{"formula": "BaCeV2O8", "sg": "P-3m1", "xc": "r²SCAN + SOC", "spin splitting of the valence band [meV]": 0.00, "coefficient α of the SOC-induced valence-band spin splitting [eV Å]": 0.00, "spin-orbit-induced spin splitting in the conduction band [meV]": 0.00, "conduction-band spin-splitting coefficient α [eV Å]": 0.00}
{"formula": "Nb4BC2", "sg": "Cmcm", "xc": "r2SCAN", "imaginary part of the interband dielectric function at 0.5 eV": 55, "imaginary part of the interband dielectric function at 0.75 eV": 44, "imaginary part of the interband dielectric function at 1 eV": 43, "imaginary part of the interband dielectric function at 1.25 eV": 37, "imaginary part of the interband dielectric function at 1.5 eV": 36, "imaginary part of the interband dielectric function at 2 eV": 23}
{"formula": "Ag8Zn2Al", "sg": "C2/m", "xc": "r2SCAN", "resistivity–mean free path product along the worst axis [×10⁻¹⁶ Ω m²]": 11.9}
{"formula": "trititanium aluminide", "sg": "I4/mmm", "xc": "r2SCAN", "real part of the relative permittivity at 633 nm": -0.18, "imaginary permittivity ε″ at 633 nm": 27}
{"formula": "tin(II) iodide", "sg": "C2/m", "xc": "r²SCAN+rVV10", "shear modulus [GPa]": 8.4, "Young's modulus of elasticity [GPa]": 21.8, "Poisson ratio": 0.30, "theoretical density [g/cc]": 5.37, "modulus of hydrostatic compression [GPa]": 18.4, "elastic anisotropy index Aᵁ": 0.99, "experimental value": "density 5285 kg/m³ (monoclinic, 298 K)"}
{"formula": "Sc4GeTe2S", "sg": "P2/m", "xc": "r2SCAN", "formation energy per atom [eV atom⁻¹]": -1.46}
{"formula": "ZrCu2Al4", "sg": "P2_1/m", "xc": "r2SCAN", "avg. Bader charge (Zr) [e]": 1.22, "avg. Bader charge (Cu) [e]": -2.80, "avg. Bader charge (Al) [e]": 1.10}
{"formula": "AgC3O4N", "sg": "Pbca", "xc": "HSE06", "theoretical smallest valence-to-conduction band separation at the same k-point [eV]": 2.46, "theoretical E_g (with SOC) [eV]": 2.44}